## Hf6Al2CN (space group C2/m), (110) surface, 12.7 Å film
PBEsol results
WF: 3.4 eV

## monoclinic ReMoS₄ (space group Pm), 2D slab, 2-layer-thick film
PBE results
WF: 4.5 eV

## Ag₂Au₃, (001) surface slab, thickness ≈ 7 Å, indexed as {110} in the underlying cubic cell
AM05 results
WF: 4.2 eV

## monoclinic Sn₂TiSSe₅ (space group Cm), 2D slab, 2-layer-thick film
PBE+D3(BJ) results
remark: doubtful
WF: 5.6 eV

## orthorhombic MoFeAs₂(100) surface (space group Pmn2₁), d_slab = 10.0 Å
PBE results
WF: 4.5 eV

## GeIn₂Te₄, 2D slab
r2SCAN results
WF: 5.3 eV

## B27-TiB(001) surface, d_slab = 9.1 Å
PBE results
WF: 3.7 eV

## orthorhombic WSiGe(010) surface (space group Cmmm), d_slab = 11.9 Å
RPBE results
WF: 4.3 eV